First-principles data

With DFT-PBE, we obtain for tetragonal Hg2TeSe in P-4m2 a mixing energy relative to HgTe and HgSe in the F-43m structure of 10.40 meV/atom.